Simulation summary

We ran ωB97X-D3(BJ) on vapor-phase SiF₂ insertion into a bond of IrCl₃ producing Ir(SiClF₂)Cl₂ and found that its q_Hirshfeld(Ir) in the product is 0.18 e and its q_Hirshfeld(Si) in the product is 0.41 e.